Computed values

At the r²SCAN+rVV10 level, a surface O atom (bonded to H and Si, and to Hf of the adsorbate; 0.2 Å below the adsorbate-free surface's top heavy atom) beside the adsorbed product of the step Ga-O-H* + HfCl4 → Ga-O-HfCl3* + HCl (earlier: GaMe3 binds at O-H and loses Me as CH4, then H2O replaces the grafted group's Me with OH, releasing CH4 (twice)) on (101) face of alpha-cristobalite SiO$_2$ carrying 4.9 hydroxyls per square nanometre as single silanols (θ = 0.61 nm⁻²) (remark: the product may have lower forms) shows a bonded O–H distance of 0.98 Å, a bonded O–Si distance of 1.67 Å and a length of the O-Hf bond to the adsorbed species of 2.47 Å.